Computed values

We ran a search for hops corrected in HSE06 (with a learned potential, which alone relaxed some or all structures) on Ca₃Mn₈O₁₆Sr in #1 and found that its migration barrier for Ca by vacancies along the easiest path, by HSE06 is 0.91 eV.